DFT results

Fe3ScIr2O9 (P63/mcm) | HSE06 hybrid DFT | computed E_g^dir 1.78 eV
K3Mn5Al2Ge2O18 (C2/m) | r2SCAN+rVV10 | shear modulus of elasticity 57 GPa | elastic modulus 147 GPa
Ir1 K1 O4 (I4_1/amd, #141) | r2SCAN meta-GGA | atomic volume 18 A^3/atom
Cu1 O6 Pt2 Sc1 (P4_2/nnm, #134) | r2SCAN meta-GGA | D_calc 8.43 g/cm³ | formation energy ΔE_cp relative to the most competing phases 229 meV atom⁻¹ | cohesive energy of the solid 4.89 eV per atom | total density of states (TDOS) at E_F 0.39 per eV per atom